Simulation summary

| Formula | Symmetry | System | Method | Remark | Defect formation enthalpy ΔHf [eV] |
|---|---|---|---|---|---|
| HfZrO3S | Pmm2 | neutral Hf-on-Zr antisite, 24-atom cell, from the pure elements | MACE-MPA-0 (machine-learned potential) | - | -0.49 |
| TaN | P6_3/mmc | neutral N vacancy, 36-atom cell, N-rich | SevenNet-0 (machine-learned potential) | - | 0.90 |
| SnGe2SeTe2 | P3m1 | neutral Sn vacancy, 24-atom cell, from the pure elements | rSCAN | doubtful: it includes the strain energy of another functional's geometry | 0.19 |
| TaNbAsP | Cm | neutral As-on-Nb antisite (next to 2 As and 4 P), 36-atom cell, from the pure elements | MACE-MPA-0+D3(BJ) (machine-learned potential) | - | 3.34 |
| GeHf3O8 | C2 | neutral Hf vacancy (site 1 of 2), 24-atom cell, from the pure elements | PBEsol | doubtful: it includes the strain energy of another functional's geometry | 16.62 |
| Zn6S3SeTe2 | Pmm2 | neutral interstitial Li, 24-atom cell, from the pure elements | MACE-MPA-0+D3(BJ) (machine-learned potential) | - | -0.43 |
| Ga5As4Sb | Cm | neutral Sb-on-As antisite (site 2 of 4), 30-atom cell, from the pure elements | PBE+D3(BJ) | - | 0.51 |
| Ga2S2Te | I41md | neutral S vacancy, 40-atom cell, from the pure elements | PBE | - | 2.18 |
| 2H-MoTe2 | P63/mmc | neutral Te-on-Mo antisite, under -2% of biaxial strain in the (0001) plane, 24-atom cell, Te-rich | LDA | - | 2.79 |
| In2Ga2PAs3 | Pmm2 | neutral In-on-P antisite, 32-atom cell, from the pure elements | PBE | - | 1.99 |
| ReMoO6 | P4mm | neutral interstitial H, 32-atom cell, from the pure elements | r²SCAN | doubtful | -0.59 |
| Re3MoO12 | Im-3m | neutral O vacancy (next to 1 Mo and 1 Re), 32-atom cell, from the pure elements | PBEsol | doubtful: it includes the strain energy of another functional's geometry | 4.00 |
| rock-salt PbSe | Fm-3m | neutral Se vacancy, 32-atom cell, Pb-rich | PBE | - | 1.05 |
| MgGaAlSe4 | I-4 | neutral Ga-on-Al antisite, 35-atom cell, from the pure elements | r²SCAN | doubtful: it includes the strain energy of another functional's geometry | 0.80 |
| Hf3ZrO8 | Amm2 | neutral O vacancy (site 1 of 6), 24-atom cell, from the pure elements | PBEsol | doubtful: it includes the strain energy of another functional's geometry | 6.46 |
| AlTaO4 | P2/c | neutral O vacancy (next to 1 Al and 2 Ta), 24-atom cell, from the pure elements | r²SCAN | doubtful: it includes the strain energy of another functional's geometry | 6.64 |